Calculated properties

- cubic CaHg3F8 (space group Pm-3m): HSE06 calculated E_g (direct) 3.71 eV, calculated fundamental gap including spin–orbit effects 3.38 eV, calculated direct band gap with SOC 3.38 eV
- triclinic C10H10BrO5P (space group P-1): r2SCAN+rVV10 shear elastic modulus 7.8 GPa, Young's modulus 20.3 GPa, ν 0.31, mass per unit volume 1.99 g/cc, bulk modulus (K) 13.6 GPa, universal elastic anisotropy index 6.7
- Ba2Al3Ge (space group Pmm2): r2SCAN worst-axis ρ_0λ 38.6 ×10⁻¹⁶ Ω m²
- rhombohedral Fr2Cu3SnF12 (space group R-3m): r2SCAN+U shortest Cu–F bond length 1.90 angstrom, shortest Sn–F bond length 1.98 angstrom, shortest Fr–F bond length 3.16 angstrom
- cubic LiBa4Bi3O12 (space group Im-3m): r2SCAN EFG asymmetry parameter η at the Bi site 0.00, Bi NQCC (absolute value) 514 MHz, Bi NQR frequency ν_NQR (highest line) 85.7 MHz
- Ba2SnS3F2 (space group Pnma): r2SCAN shifted to the HSE06 gap refractive index in the long-wavelength limit 2.07, high-frequency dielectric constant ε_∞ 4.28, RI at 589 nm 2.15, Δn(λ → ∞) 0.121, birefringence at 589 nm 0.140, V_d 18
- monoclinic KRh(SO4)2 (space group C2/m): r2SCAN average volume of potassium atoms by Bader partitioning 19.9 Å³, average volume of rhodium atoms by Bader partitioning 11.7 Å³, average volume of sulfur atoms by Bader partitioning 3.6 Å³, average volume of oxygen atoms by Bader partitioning 14.8 Å³
- cubic ZrFeCo4 (space group F-43m): r2SCAN net magnetic moment μ 1.4 μ_B/atom
- usovite-type Ba2CaMnV2F14: r2SCAN+U average volume of barium atoms by Bader partitioning 23.7 Å³, average volume of calcium atoms by Bader partitioning 11.3 Å³, average volume of manganese atoms by Bader partitioning 9.9 Å³, average volume of vanadium atoms by Bader partitioning 7.7 Å³, average volume of fluorine atoms by Bader partitioning 13.8 Å³
- tetragonal NbRu2Pd (space group P4/mmm): r2SCAN real part of the dielectric function at 633 nm 1.2, optical dielectric constant (imaginary part, 633 nm) 48
- monoclinic Ba6SrIr (space group C2/c): r2SCAN formation enthalpy -0.2 eV atom⁻¹
- tetragonal Sc2Zn2Al (space group P4/mbm): r2SCAN elastic stiffness constant C11 151 GPa, elastic stiffness constant C12 34.0 GPa, elastic stiffness constant C13 79.3 GPa, elastic stiffness constant C33 84.8 GPa, elastic stiffness constant C44 75.8 GPa, elastic stiffness constant C66 57.2 GPa
- cubic YNi2Sn (space group Fm-3m): r2SCAN reflection dip wavelength λ_dip 400 nm, dip reflectivity R_dip 35 %
- tetragonal ordered Na2Se0.5S0.5 (space group P4/mmm): r2SCAN ⟨q_Bader⟩(Na) 0.83 e, ⟨q_Bader⟩(Se) -1.65 e, ⟨q_Bader⟩(S) -1.67 e
- monoclinic Ba2Sn(OH)8 (space group P21/c): r2SCAN m_h* (9° from c) 8.2 mₑ, hole mass along the b-axis 9.9 mₑ, hole effective mass at 9° from the a* axis 25 mₑ
- orthorhombic LaYbSe3 (space group Cmcm): r2SCAN+rVV10 bulk modulus K 64 GPa